Calculated properties

- HfZnIn (space group P-6m2): r2SCAN meta-GGA nearest neighbours (Zn–In) 2.62 Å, nearest neighbours (Hf–Zn) 3.07 Å
- C₂₆H₂₄Cd₂N₆O₁₄ (space group P-1): r²SCAN+rVV10 bulk modulus 12 GPa